{"compound": "Be1 Br3 Cs1", "space_group": "R3m", "system": "neutral bromine-site vacancy (VBr), 35-atom supercell", "method": "GGA-PBEsol", "average outward relaxation of the first-neighbor shell around the defect [Å]": 1.997, "max. displacement of host atoms [Å]": 2.302}
{"compound": "(001) Ni7 Zr2 surface", "space_group": "C2/m", "system": "t_film = 11.9 Å", "method": "HSE", "calculated electronic band gap [eV]": 0.00}
{"compound": "Y21Se12Cl2", "space_group": "P1", "system": "close pair", "method": "HSE", "remark": "doubtful: it includes the strain energy of another functional's geometry", "energy change ΔE on forming the pair from isolated defects [eV]": 0.071}
{"compound": "B-Nb2O5", "space_group": "C2/c", "method": "LDA", "remark": "doubtful: it includes the strain energy of another functional's geometry", "ΔE_f [eV per atom]": -3.06, "lab value": "Nb2O5 (phase not stated): formation enthalpy -1940 kJ/mol"}